Relaxed structures from a DFT study of Ca on Ga's site next to Mg on Ga's site in GaN (P63mc)

They can include metastable forms and reference structures, such as a clean host or a free molecule. Learned potentials proposed many of the starting structures, and made any amorphous part.

A periodic cell (CaGa148MgN150, net moment 2 μB), relaxed in DD-r2SCAN (18.4% exact exchange):
300
Lattice="15.8551 0 0 -7.9275 13.7309 0 0 0 15.4707" pbc="T T T"
Ga -0.002 1.829 -0.001
Ga 3.163 1.845 0.005
Ga 9.522 1.844 0.004
Ga 12.687 1.828 0.002
Ga 11.088 4.55 0.006
Ga -1.584 4.557 0.002
Ga 1.599 4.551 0.004
Ga 4.76 4.576 -0.001
Ga 7.924 4.576 -0.001
Ga -3.202 7.201 0.039
Ga 0.046 7.211 0.044
Ga 3.186 7.317 -0.002
Ga 6.341 7.321 -0.001
Ga 9.496 7.315 0.003
Ga -4.87 10.112 0.034
Ga 1.697 10.102 0.036
Ga 4.781 10.076 0.002
Ga 7.903 10.078 0.006
Ga 3.175 12.828 -0.001
Ga -3.17 12.869 -0.001
N 0 1.83 1.943
N 3.169 1.832 1.949
N 6.343 1.832 1.942
N 9.516 1.834 1.948
N 12.686 1.831 1.945
N -1.586 4.576 1.946
N 1.588 4.573 1.948
N 4.757 4.577 1.944
N 7.929 4.578 1.944
N 11.098 4.576 1.948
N 3.172 7.323 1.946
N 6.343 7.324 1.944
N 9.513 7.323 1.946
N 4.762 10.071 1.947
N 7.928 10.071 1.947
N -6.341 12.816 1.943
N -3.172 12.82 1.947
N 0.003 12.821 1.946
N 3.174 12.818 1.945
N 6.344 12.817 1.943
N -3.173 7.315 1.957
N 0.003 7.307 1.968
N -4.759 10.071 1.953
N -1.582 10.055 2.047
N 1.598 10.075 1.964
Ga 1.586 0.917 2.58
Ga 4.759 0.917 2.58
Ga 7.927 0.916 2.579
Ga 11.099 0.917 2.58
Ga 14.27 0.915 2.58
Ga 0.002 3.658 2.581
Ga 3.175 3.66 2.583
Ga 6.342 3.66 2.577
Ga 9.51 3.66 2.584
Ga 12.684 3.658 2.582
Ga -1.583 6.4 2.602
Ga 1.597 6.4 2.595
Ga 4.759 6.406 2.579
Ga 7.924 6.406 2.58
Ga 11.09 6.402 2.593
Ga -3.16 9.158 2.607
Ga -0.001 9.156 2.603
Ga 3.18 9.152 2.592
Ga 6.343 9.153 2.583
Ga 9.508 9.151 2.591
Ga -4.751 11.91 2.586
Ga -1.583 11.887 2.581
Ga 1.584 11.91 2.588
Ga 4.758 11.903 2.579
Ga 7.928 11.903 2.58
N 1.585 0.916 4.522
N 4.756 0.917 4.524
N 7.928 0.918 4.523
N 11.1 0.916 4.523
N 14.27 0.916 4.523
N 0 3.66 4.523
N 3.173 3.661 4.525
N 6.342 3.663 4.521
N 9.512 3.662 4.525
N 12.684 3.661 4.524
N -1.586 6.407 4.539
N 1.589 6.404 4.533
N 4.759 6.407 4.521
N 7.927 6.407 4.522
N 11.096 6.405 4.53
N -3.182 9.146 4.548
N 0.013 9.146 4.547
N 3.175 9.153 4.531
N 6.343 9.153 4.524
N 9.511 9.153 4.529
N -4.756 11.9 4.528
N -1.585 11.908 4.537
N 1.586 11.9 4.531
N 4.758 11.901 4.522
N 7.927 11.901 4.522
Ga 0 1.83 5.158
Ga 3.171 1.83 5.156
Ga 6.343 1.832 5.155
Ga 9.513 1.83 5.157
Ga 12.684 1.829 5.158
Ga -1.585 4.572 5.161
Ga 1.587 4.572 5.16
Ga 4.758 4.577 5.157
Ga 7.926 4.576 5.158
Ga 11.098 4.573 5.16
Ga -3.175 7.321 5.172
Ga 0.005 7.323 5.174
Ga 3.175 7.322 5.161
Ga 6.342 7.323 5.158
Ga 9.51 7.321 5.16
Ga -4.759 10.07 5.168
Ga -1.582 10.069 5.153
Ga 1.588 10.069 5.171
Ga 4.759 10.072 5.159
Ga 7.925 10.072 5.158
Ga -6.343 12.817 5.157
Ga -3.167 12.818 5.161
Ga -0.002 12.818 5.161
Ga 3.172 12.817 5.157
Ga 6.342 12.816 5.158
N -0.001 1.83 7.101
N 3.169 1.831 7.098
N 6.342 1.833 7.097
N 9.514 1.831 7.099
N 12.684 1.83 7.1
N -1.586 4.571 7.1
N 1.585 4.573 7.1
N 4.757 4.577 7.1
N 7.927 4.577 7.1
N 11.098 4.574 7.101
N -3.175 7.321 7.112
N 0.001 7.324 7.116
N 3.175 7.321 7.099
N 6.342 7.323 7.1
N 9.509 7.321 7.101
N -4.76 10.07 7.11
N -1.584 10.067 7.108
N 1.585 10.068 7.114
N 4.759 10.072 7.099
N 7.925 10.071 7.099
N -6.346 12.818 7.098
N -3.172 12.817 7.105
N -0.001 12.818 7.104
N 3.175 12.818 7.097
N 6.341 12.816 7.1
Ga 1.585 0.917 7.734
Ga 4.757 0.919 7.731
Ga 7.926 0.917 7.732
Ga 11.098 0.915 7.734
Ga 14.269 0.915 7.735
Ga 0 3.66 7.737
Ga 3.172 3.661 7.734
Ga 6.341 3.661 7.735
Ga 9.511 3.659 7.734
Ga 12.684 3.659 7.735
Ga -1.585 6.401 7.731
Ga 1.591 6.405 7.734
Ga 4.757 6.407 7.736
Ga 7.924 6.406 7.735
Ga 11.093 6.404 7.733
Ga -3.168 9.156 7.74
Ga 3.175 9.152 7.732
Ga 6.34 9.154 7.734
Ga 9.507 9.152 7.73
Ga -4.76 11.905 7.729
Ga -1.585 11.898 7.738
Ga 1.588 11.905 7.73
Ga 4.756 11.901 7.736
Ga 7.926 11.902 7.734
Ga -0.003 9.157 7.762
N 1.584 0.917 9.677
N 4.755 0.924 9.671
N 7.926 0.922 9.673
N 11.099 0.918 9.676
N 14.269 0.916 9.679
N -0.001 3.661 9.68
N 3.173 3.661 9.675
N 6.341 3.662 9.678
N 9.51 3.661 9.676
N 12.682 3.659 9.678
N -1.592 6.394 9.664
N 1.597 6.399 9.668
N 4.759 6.406 9.679
N 7.924 6.406 9.679
N 11.088 6.401 9.675
N 3.184 9.148 9.667
N 9.5 9.149 9.671
N -3.178 9.154 9.692
N -0.005 9.157 9.721
N 6.342 9.152 9.675
N -4.765 11.907 9.669
N -1.589 11.904 9.685
N 1.591 11.913 9.663
N 4.756 11.901 9.679
N 7.925 11.901 9.678
Ga -0.001 1.831 10.313
Ga 3.17 1.833 10.31
Ga 6.341 1.831 10.312
Ga 9.512 1.83 10.31
Ga 12.682 1.83 10.313
Ga -1.588 4.571 10.315
Ga 1.589 4.574 10.312
Ga 4.756 4.576 10.312
Ga 7.925 4.575 10.311
Ga 11.095 4.57 10.308
Ga -3.173 7.306 10.285
Ga 0.002 7.292 10.31
Ga 3.172 7.323 10.312
Ga 6.34 7.323 10.311
Ga 9.507 7.321 10.308
Ga -4.779 10.078 10.284
Ga 1.615 10.086 10.31
Ga 4.758 10.069 10.312
Ga 7.92 10.071 10.308
Ga -6.348 12.82 10.311
Ga -3.18 12.826 10.3
Ga 0.008 12.821 10.302
Ga 3.171 12.82 10.316
Ga 6.339 12.817 10.313
Ga -1.6 10.084 10.351
N 0.003 7.203 12.217
N -3.181 7.293 12.232
N -4.815 10.083 12.227
N 1.693 10.129 12.215
N 0.016 12.83 12.236
N -3.206 12.85 12.233
N -0.003 1.829 12.257
N 3.165 1.835 12.252
N 6.342 1.833 12.257
N 9.516 1.836 12.253
N 12.684 1.831 12.257
N -1.598 4.555 12.261
N 1.597 4.552 12.254
N 4.759 4.576 12.257
N 7.927 4.577 12.256
N 11.093 4.568 12.254
N 3.175 7.322 12.258
N 6.343 7.322 12.257
N 9.508 7.321 12.256
N -1.678 10.119 12.32
N 4.784 10.073 12.254
N 7.918 10.074 12.252
N -6.351 12.821 12.257
N 3.185 12.839 12.259
N 6.343 12.819 12.257
Mg 0.043 9.134 12.723
Ga -3.24 9.137 12.753
Ga 1.584 0.921 12.887
Ga 4.748 0.932 12.892
Ga 7.932 0.92 12.89
Ga 11.1 0.923 12.89
Ga 14.268 0.917 12.888
Ga 0.002 3.66 12.884
Ga 3.176 3.657 12.889
Ga 6.342 3.661 12.89
Ga 9.508 3.659 12.887
Ga 12.678 3.654 12.889
Ga -1.574 6.393 12.871
Ga 1.585 6.388 12.873
Ga 4.755 6.407 12.888
Ga 7.922 6.403 12.888
Ga 11.088 6.393 12.875
Ga 3.186 9.167 12.874
Ga 6.344 9.152 12.887
Ga 9.485 9.152 12.878
Ga -4.762 11.911 12.877
Ga 1.6 11.902 12.878
Ga 4.756 11.902 12.886
Ga 7.923 11.903 12.888
Ga -1.603 11.976 12.867
N -3.511 8.957 14.713
N 1.583 0.922 14.835
N 11.102 0.924 14.838
N 14.27 0.918 14.835
N 4.736 0.962 14.835
N 7.949 0.961 14.833
N 0.002 3.66 14.836
N 3.177 3.664 14.835
N 6.343 3.669 14.835
N 9.51 3.668 14.833
N 12.682 3.661 14.839
N -1.585 6.409 14.84
N 1.621 6.369 14.831
N 4.765 6.404 14.835
N 7.923 6.405 14.835
N 11.067 6.377 14.828
N 0.319 8.968 14.786
N 3.22 9.146 14.832
N 6.347 9.149 14.834
N 9.473 9.144 14.83
N -4.753 11.906 14.833
N 1.587 11.908 14.84
N 4.759 11.904 14.836
N 7.928 11.903 14.837
N -1.586 12.126 14.767
Ca -1.587 10.001 15.263
Ga 6.343 1.838 15.464
Ga -6.347 12.829 15.469
Ga 6.341 12.821 15.469
Ga 0.005 12.864 15.467

A periodic cell (CaGa148MgN150, charge -1, net moment 1 μB), relaxed in DD-r2SCAN (18.4% exact exchange):
300
Lattice="15.8551 0 0 -7.9275 13.7309 0 0 0 15.4707" pbc="T T T"
Ga 3.16 1.841 0.004
Ga 9.522 1.847 0.004
Ga 12.686 1.83 0.001
Ga 1.594 4.55 0.003
Ga 11.088 4.561 0.004
Ga 0.034 7.206 0.034
Ga 1.703 10.098 0.034
Ga 4.784 10.075 0.003
Ga 7.912 10.073 0.004
N -0.002 1.83 1.944
N 3.167 1.833 1.95
N 6.341 1.832 1.942
N 12.685 1.83 1.947
N -1.587 4.574 1.946
N 1.586 4.572 1.949
N 4.756 4.577 1.945
N 7.927 4.577 1.945
N -3.176 7.316 1.946
N 3.171 7.323 1.947
N 6.342 7.324 1.945
N 9.511 7.323 1.942
N -4.762 10.068 1.945
N 4.761 10.071 1.949
N 7.923 10.072 1.95
N -6.344 12.816 1.943
N -3.173 12.82 1.945
N 0.003 12.823 1.946
N 3.172 12.818 1.946
N 6.341 12.817 1.944
N 9.516 1.835 1.95
N 11.096 4.572 1.95
N 0.002 7.308 1.965
N 1.6 10.075 1.965
N -1.573 10.062 2.098
Ga 1.584 0.914 2.577
Ga 4.756 0.913 2.576
Ga 7.926 0.917 2.578
Ga 11.098 0.917 2.579
Ga 14.269 0.915 2.579
Ga -0.002 3.66 2.579
Ga 3.173 3.659 2.582
Ga 6.342 3.66 2.576
Ga 9.511 3.662 2.583
Ga 12.682 3.66 2.579
Ga -1.596 6.407 2.586
Ga 1.592 6.4 2.591
Ga 4.759 6.406 2.577
Ga 7.928 6.408 2.576
Ga 11.096 6.407 2.578
Ga -3.164 9.157 2.589
Ga 0.002 9.152 2.613
Ga 3.18 9.152 2.591
Ga 6.345 9.153 2.582
Ga 9.515 9.155 2.576
Ga -4.752 11.897 2.572
Ga -1.585 11.892 2.589
Ga 1.581 11.909 2.586
Ga 4.757 11.902 2.579
Ga 7.928 11.902 2.577
N 1.583 0.916 4.522
N 4.755 0.919 4.523
N 7.929 0.92 4.524
N 11.099 0.916 4.523
N 14.269 0.915 4.523
N -0.001 3.66 4.523
N 3.172 3.662 4.525
N 6.342 3.663 4.521
N 9.511 3.662 4.526
N 12.683 3.66 4.523
N -1.586 6.407 4.532
N 1.589 6.403 4.532
N 4.758 6.406 4.521
N 7.926 6.407 4.521
N 11.095 6.404 4.524
N -3.184 9.146 4.545
N 3.177 9.153 4.532
N 6.342 9.153 4.525
N 9.509 9.153 4.523
N -4.757 11.9 4.522
N -1.585 11.915 4.545
N 1.586 11.901 4.532
N 4.758 11.901 4.523
N 7.926 11.901 4.522
N 0.019 9.142 4.556
Ga -1.585 10.069 5.142
Ga -0.001 1.83 5.158
Ga 3.17 1.83 5.155
Ga 6.341 1.831 5.154
Ga 9.513 1.831 5.157
Ga 12.684 1.831 5.158
Ga -1.586 4.575 5.157
Ga 1.586 4.572 5.159
Ga 4.757 4.576 5.157
Ga 7.926 4.577 5.157
Ga 11.097 4.576 5.157
Ga -3.176 7.322 5.164
Ga 0.002 7.319 5.173
Ga 3.174 7.321 5.159
Ga 6.343 7.322 5.157
Ga 9.512 7.323 5.154
Ga -4.759 10.069 5.16
Ga 1.59 10.069 5.173
Ga 4.76 10.071 5.159
Ga 7.928 10.07 5.155
Ga -6.341 12.815 5.153
Ga -3.172 12.818 5.16
Ga -0.002 12.82 5.164
Ga 3.172 12.817 5.157
Ga 6.342 12.816 5.158
N -0.001 1.83 7.101
N 3.169 1.831 7.098
N 6.342 1.833 7.097
N 9.514 1.832 7.1
N 12.684 1.83 7.101
N -1.586 4.571 7.097
N 1.585 4.573 7.099
N 4.757 4.577 7.1
N 7.926 4.577 7.1
N 11.098 4.575 7.1
N -3.174 7.32 7.105
N 0.001 7.322 7.115
N 3.175 7.321 7.098
N 6.342 7.322 7.1
N 9.51 7.322 7.097
N -4.76 10.07 7.104
N -1.584 10.068 7.1
N 1.587 10.069 7.115
N 4.76 10.072 7.099
N 7.926 10.071 7.098
N -6.346 12.817 7.097
N -3.174 12.818 7.104
N 0 12.819 7.105
N 3.175 12.818 7.097
N 6.341 12.816 7.101
Ga 1.585 0.915 7.734
Ga 4.756 0.917 7.731
Ga 7.926 0.918 7.734
Ga 11.098 0.916 7.735
Ga 14.269 0.915 7.736
Ga -0.001 3.661 7.737
Ga 3.171 3.66 7.734
Ga 6.342 3.661 7.736
Ga 9.512 3.662 7.734
Ga 12.683 3.661 7.735
Ga -1.589 6.403 7.731
Ga 1.59 6.405 7.733
Ga 4.757 6.407 7.737
Ga 7.927 6.408 7.736
Ga 11.096 6.407 7.734
Ga -3.168 9.156 7.736
Ga 3.176 9.151 7.733
Ga 6.343 9.154 7.734
Ga 9.511 9.153 7.731
Ga -4.76 11.902 7.73
Ga -1.587 11.896 7.736
Ga 1.588 11.905 7.731
Ga 4.756 11.901 7.737
Ga 7.927 11.901 7.734
Ga -0.006 9.157 7.759
N 1.583 0.916 9.677
N 4.755 0.924 9.67
N 7.926 0.923 9.673
N 11.099 0.918 9.677
N 14.269 0.916 9.68
N -0.001 3.661 9.68
N 3.173 3.66 9.675
N 6.342 3.662 9.679
N 9.511 3.662 9.676
N 12.681 3.659 9.677
N -1.594 6.395 9.662
N 1.599 6.398 9.666
N 4.76 6.406 9.68
N 7.926 6.407 9.679
N 11.091 6.404 9.673
N 3.186 9.147 9.666
N 9.504 9.15 9.67
N -3.177 9.154 9.678
N -0.004 9.156 9.713
N 6.344 9.152 9.675
N -4.765 11.904 9.667
N -1.589 11.905 9.678
N 1.592 11.913 9.662
N 4.756 11.901 9.679
N 7.925 11.901 9.677
Ga -0.001 1.831 10.315
Ga 3.17 1.831 10.312
Ga 6.341 1.831 10.314
Ga 9.512 1.832 10.312
Ga 12.682 1.831 10.314
Ga -1.589 4.575 10.318
Ga 1.588 4.574 10.314
Ga 4.756 4.576 10.314
Ga 7.927 4.577 10.313
Ga 11.097 4.577 10.312
Ga -3.172 7.317 10.302
Ga 0 7.293 10.308
Ga 3.171 7.323 10.313
Ga 6.343 7.323 10.314
Ga 9.512 7.324 10.314
Ga -4.768 10.073 10.301
Ga 1.611 10.084 10.308
Ga 4.76 10.068 10.314
Ga 7.927 10.069 10.312
Ga -6.344 12.816 10.314
Ga -3.18 12.823 10.301
Ga 0.004 12.819 10.302
Ga 3.17 12.819 10.318
Ga 6.341 12.815 10.315
Ga -1.607 10.081 10.36
N 0.003 7.198 12.21
N -3.177 7.299 12.234
N -4.805 10.082 12.229
N 1.695 10.128 12.21
N 0.018 12.832 12.234
N -3.207 12.851 12.229
N -0.003 1.828 12.258
N 3.165 1.834 12.253
N 6.341 1.833 12.258
N 9.516 1.838 12.254
N 12.684 1.831 12.257
N 1.597 4.55 12.254
N -1.598 4.553 12.26
N 4.759 4.576 12.258
N 7.927 4.577 12.257
N 11.094 4.571 12.254
N 3.175 7.32 12.258
N 6.344 7.321 12.258
N 9.51 7.322 12.258
N -1.674 10.12 12.299
N 4.786 10.072 12.254
N 7.921 10.072 12.253
N -6.352 12.821 12.257
N 3.185 12.838 12.26
N 6.342 12.818 12.258
Mg 0.037 9.133 12.72
Ga 1.584 0.917 12.89
Ga 4.748 0.925 12.895
Ga 7.931 0.918 12.891
Ga 11.099 0.923 12.891
Ga 14.268 0.916 12.889
Ga -0.002 3.661 12.887
Ga 3.175 3.655 12.891
Ga 6.343 3.661 12.892
Ga 9.511 3.662 12.891
Ga 12.677 3.657 12.891
Ga -1.58 6.399 12.876
Ga 1.581 6.388 12.873
Ga 4.756 6.407 12.89
Ga 7.928 6.406 12.892
Ga 11.098 6.403 12.891
Ga -3.233 9.141 12.865
Ga 3.186 9.167 12.873
Ga 6.349 9.153 12.891
Ga 9.5 9.156 12.895
Ga -4.759 11.901 12.883
Ga 1.595 11.9 12.876
Ga 4.756 11.901 12.887
Ga 7.925 11.9 12.89
Ga -1.606 11.96 12.865
N 1.579 0.919 14.837
N 11.101 0.922 14.839
N 14.267 0.916 14.836
N 4.731 0.963 14.836
N 7.951 0.967 14.834
N -0.003 3.66 14.838
N 3.175 3.662 14.836
N 6.342 3.668 14.836
N 9.509 3.664 14.835
N 12.679 3.655 14.839
N -1.592 6.406 14.84
N 1.621 6.365 14.831
N 4.764 6.403 14.836
N 7.921 6.404 14.836
N 11.065 6.361 14.834
N 0.357 8.947 14.767
N -3.389 9.03 14.756
N 3.226 9.144 14.831
N 6.343 9.15 14.836
N 9.459 9.151 14.836
N -4.761 11.902 14.833
N 1.584 11.906 14.84
N 4.756 11.903 14.838
N 7.921 11.904 14.837
N -1.587 12.151 14.756
Ca -1.507 10.023 15.313
Ga -0.004 1.829 15.469
Ga 6.34 1.835 15.462
Ga -1.595 4.57 15.469
Ga 4.759 4.575 15.469
Ga 7.927 4.577 15.469
Ga -3.22 7.297 15.462
Ga 3.184 7.315 15.468
Ga 6.344 7.322 15.469
Ga 9.508 7.322 15.462
Ga -4.795 10.054 15.46
Ga -6.341 12.815 15.466
Ga 3.172 12.826 15.469
Ga 6.341 12.82 15.469
Ga -3.177 12.856 15.46
Ga -0.002 12.871 15.462

A periodic cell (CaGa148MgN150, charge -2), relaxed in DD-r2SCAN (18.4% exact exchange):
300
Lattice="15.8551 0 0 -7.9275 13.7309 0 0 0 15.4707" pbc="T T T"
Ga 6.352 1.828 0.003
Ga 9.511 1.83 0.002
Ga 4.752 4.58 0.001
Ga 7.927 4.577 0.002
Ga 11.104 4.573 0.001
Ga -3.172 7.325 0.002
Ga 3.174 7.326 0.002
Ga 6.341 7.323 0.001
Ga 9.512 7.323 0.002
Ga -4.75 10.061 0.003
Ga -1.586 10.068 -0.001
Ga 4.755 10.065 0.002
Ga 7.922 10.072 0.001
Ga 0.001 12.816 -0.001
N 3.425 1.977 1.844
N -6.342 12.522 1.844
N 6.405 1.835 1.944
N 9.509 1.833 1.946
N 12.615 1.833 1.944
N -0.232 1.964 1.921
N -1.622 4.635 1.944
N 1.586 4.585 1.946
N 4.79 4.63 1.943
N 7.933 4.581 1.945
N 11.091 4.581 1.946
N -3.176 7.325 1.946
N 0 7.331 1.946
N 3.17 7.331 1.949
N 6.343 7.322 1.944
N 9.512 7.315 1.945
N -4.729 10.012 1.944
N 7.898 10.013 1.942
N -1.581 10.068 1.946
N 1.584 10.07 1.944
N 4.749 10.065 1.949
N -3.171 12.815 1.941
N 0.003 12.812 1.946
N 3.164 12.811 1.946
N 6.335 12.811 1.946
Ca 1.589 0.913 2.49
Ga 4.802 0.939 2.563
Ga 7.947 0.912 2.583
Ga 11.08 0.913 2.58
Ga 14.234 0.948 2.568
Ga -0.046 3.675 2.568
Ga 3.206 3.693 2.559
Ga 6.343 3.664 2.568
Ga 9.514 3.661 2.575
Ga 12.687 3.66 2.564
Ga -1.593 6.424 2.58
Ga 1.584 6.402 2.574
Ga 4.761 6.427 2.581
Ga 7.926 6.408 2.575
Ga 11.099 6.407 2.575
Ga -3.159 9.138 2.583
Ga 6.328 9.14 2.581
Ga 0.002 9.155 2.577
Ga 3.167 9.156 2.579
Ga 9.511 9.151 2.568
Ga -4.754 11.848 2.563
Ga -1.59 11.903 2.573
Ga 1.585 11.897 2.577
Ga 4.76 11.904 2.574
Ga 7.917 11.854 2.559
N 4.762 0.918 4.523
N 7.93 0.913 4.53
N 11.087 0.913 4.53
N 14.248 0.911 4.541
N -0.007 3.682 4.541
N 3.174 3.669 4.523
N 6.342 3.663 4.521
N 9.511 3.662 4.524
N 12.681 3.663 4.522
N -1.589 6.419 4.53
N 1.585 6.413 4.525
N 4.756 6.415 4.529
N 7.926 6.409 4.524
N 11.097 6.409 4.524
N -3.168 9.152 4.53
N 0 9.157 4.524
N 3.167 9.156 4.526
N 6.336 9.15 4.529
N 9.511 9.153 4.521
N -4.756 11.893 4.523
N -1.586 11.9 4.523
N 1.583 11.898 4.524
N 4.751 11.897 4.525
N 7.923 11.893 4.523
N 1.584 0.916 4.746
Ga -3.179 12.82 5.148
Ga -0.01 1.836 5.166
Ga 3.169 1.834 5.182
Ga 6.34 1.831 5.153
Ga 9.511 1.831 5.159
Ga 12.679 1.83 5.156
Ga -1.587 4.581 5.156
Ga 1.583 4.573 5.151
Ga 4.753 4.578 5.152
Ga 7.925 4.577 5.152
Ga 11.1 4.576 5.151
Ga -3.173 7.324 5.159
Ga 0 7.324 5.155
Ga 3.168 7.324 5.155
Ga 6.341 7.323 5.16
Ga 9.512 7.325 5.152
Ga -4.758 10.071 5.153
Ga -1.586 10.072 5.155
Ga 1.584 10.07 5.157
Ga 4.754 10.071 5.155
Ga 7.925 10.071 5.152
Ga -6.346 12.815 5.182
Ga -0.003 12.815 5.155
Ga 3.17 12.815 5.155
Ga 6.344 12.819 5.151
N -0.024 1.844 7.13
N 3.192 1.844 7.135
N 6.346 1.832 7.102
N 9.51 1.833 7.104
N 12.674 1.833 7.106
N -1.593 4.584 7.106
N 1.586 4.579 7.106
N 4.76 4.583 7.101
N 7.927 4.578 7.1
N 11.094 4.579 7.098
N -3.174 7.324 7.104
N -0.001 7.326 7.101
N 3.17 7.326 7.102
N 6.342 7.323 7.104
N 9.512 7.322 7.1
N -4.756 10.065 7.102
N -1.585 10.069 7.102
N 1.584 10.07 7.103
N 4.754 10.068 7.102
N 7.924 10.063 7.101
N -6.343 12.79 7.135
N -3.172 12.816 7.101
N 0 12.815 7.102
N 3.167 12.814 7.101
N 6.34 12.813 7.106
Ga 1.58 0.918 7.702
Ga 4.76 0.916 7.742
Ga 7.927 0.916 7.733
Ga 11.096 0.915 7.734
Ga 14.264 0.918 7.74
Ga -0.005 3.664 7.741
Ga 3.173 3.667 7.742
Ga 6.341 3.663 7.731
Ga 9.512 3.663 7.734
Ga 12.681 3.663 7.732
Ga -1.587 6.41 7.734
Ga 1.584 6.407 7.731
Ga 4.755 6.409 7.734
Ga 7.927 6.407 7.734
Ga 11.097 6.407 7.734
Ga -3.172 9.154 7.733
Ga -0.001 9.154 7.736
Ga 3.17 9.154 7.735
Ga 6.34 9.154 7.733
Ga 9.511 9.154 7.731
Ga -4.756 11.896 7.742
Ga -1.588 11.901 7.731
Ga 1.585 11.901 7.736
Ga 4.756 11.901 7.731
Ga 7.924 11.895 7.742
N 1.584 0.916 9.666
N 4.762 0.914 9.684
N 7.929 0.914 9.677
N 11.094 0.913 9.676
N 14.265 0.915 9.684
N -0.002 3.665 9.685
N 3.174 3.667 9.683
N 6.344 3.663 9.675
N 9.512 3.663 9.679
N 12.679 3.664 9.673
N -1.586 6.412 9.676
N 1.585 6.414 9.674
N 4.756 6.41 9.677
N 7.927 6.408 9.679
N 11.097 6.408 9.679
N -3.17 9.153 9.677
N 0 9.155 9.68
N 3.169 9.154 9.679
N 6.339 9.153 9.677
N 9.512 9.151 9.675
N -4.753 11.896 9.684
N -1.582 11.898 9.675
N 1.585 11.899 9.68
N 4.75 11.897 9.674
N 7.924 11.895 9.683
Ga 0.004 1.828 10.325
Ga 3.164 1.828 10.309
Ga 6.343 1.832 10.312
Ga 9.513 1.831 10.314
Ga 12.682 1.833 10.31
Ga -1.589 4.577 10.31
Ga 1.585 4.581 10.308
Ga 4.757 4.578 10.313
Ga 7.927 4.577 10.315
Ga 11.099 4.576 10.316
Ga -3.171 7.322 10.314
Ga 0 7.322 10.315
Ga 3.169 7.323 10.314
Ga 6.341 7.324 10.314
Ga 9.513 7.323 10.315
Ga -4.758 10.067 10.312
Ga -1.586 10.069 10.314
Ga 1.585 10.069 10.316
Ga 4.755 10.071 10.314
Ga 7.927 10.068 10.313
Ga -6.343 12.822 10.309
Ga -3.169 12.814 10.311
Ga -0.001 12.816 10.314
Ga 3.172 12.816 10.315
Ga 6.338 12.814 10.308
N 3.176 1.832 12.248
N 6.351 1.835 12.249
N 12.672 1.838 12.241
N -1.598 4.584 12.241
N 1.592 4.589 12.236
N -4.756 10.059 12.249
N -6.341 12.81 12.248
N -3.164 12.811 12.245
N 6.335 12.804 12.236
N 0.004 1.828 12.27
N 9.512 1.832 12.254
N 4.764 4.581 12.251
N 7.928 4.578 12.258
N 11.096 4.578 12.258
N -3.173 7.323 12.254
N 0 7.323 12.257
N 3.172 7.325 12.255
N 6.343 7.322 12.255
N 9.513 7.322 12.258
N -1.585 10.068 12.256
N 1.585 10.069 12.259
N 4.755 10.067 12.255
N 7.927 10.06 12.251
N 0.001 12.815 12.256
N 3.17 12.815 12.257
Ga 1.598 0.908 12.936
Ga 4.762 0.914 12.879
Ga 7.929 0.916 12.893
Ga 11.101 0.918 12.897
Ga 14.253 0.906 12.893
Ga 0 3.68 12.893
Ga 3.168 3.667 12.878
Ga 6.341 3.661 12.895
Ga 9.514 3.661 12.895
Ga 12.688 3.659 12.897
Ga -1.587 6.404 12.897
Ga 1.586 6.405 12.899
Ga 4.756 6.408 12.893
Ga 7.927 6.408 12.893
Ga 11.099 6.407 12.895
Ga -3.172 9.152 12.893
Ga -0.001 9.151 12.895
Ga 3.172 9.153 12.895
Ga 6.341 9.154 12.893
Ga 9.512 9.155 12.895
Ga -4.752 11.895 12.879
Ga -1.586 11.9 12.895
Ga 1.587 11.901 12.895
Ga 4.759 11.9 12.899
Ga 7.921 11.9 12.878
N 4.805 0.903 14.804
N 7.934 0.913 14.832
N 11.073 0.913 14.833
N 14.167 0.857 14.783
N 3.176 3.689 14.805
N 6.344 3.664 14.837
N 9.511 3.663 14.837
N 12.682 3.663 14.837
N -0.001 3.779 14.783
N -1.597 6.43 14.833
N 1.597 6.432 14.837
N 4.76 6.414 14.833
N 7.927 6.408 14.836
N 11.096 6.408 14.837
N -3.166 9.149 14.832
N 6.338 9.147 14.833
N 0.001 9.156 14.837
N 3.17 9.154 14.837
N 9.512 9.15 14.837
N -4.722 11.863 14.804
N -1.577 11.895 14.837
N 1.584 11.898 14.837
N 4.741 11.878 14.837
N 7.906 11.882 14.805
N 1.674 0.864 14.855
Ga 3.22 1.844 15.439
Mg -0.04 1.853 15.418
Ga -6.329 12.766 15.439
Ga 12.684 1.815 15.469
Ga -1.572 4.584 15.469
Ga 1.574 4.579 15.461
Ga -0.001 7.32 15.468
Ga 1.586 10.069 15.469
Ga -3.174 12.817 15.46
Ga 3.173 12.817 15.468
Ga 6.334 12.824 15.461
